Computed values

formula & symmetry & case & theory & remark & normal Hall coefficient at 295 K (low field along a, negative for n-type conduction) [×10⁻¹⁰ m³/C] & normal Hall coefficient at 295 K (low field along b, negative for n-type conduction) [×10⁻¹⁰ m³/C] & 295 K low-field ordinary Hall coefficient (B along c, electrons negative, holes positive) [×10⁻¹⁰ m³/C] & ordinary ⟨R_H⟩ (295 K, B → 0, orientation average) [×10⁻¹⁰ m³/C] \\
\hline
LuPdGa2 & Cmcm & r²SCAN geometry, a < c < b setting & LAK + Boltzmann transport with a constant relaxation time & the same calculation in r2SCAN missed its lab check on Hall coefficients for a constant mean free path & 2.57 & 5.08 & 4.00 & 3.88 \\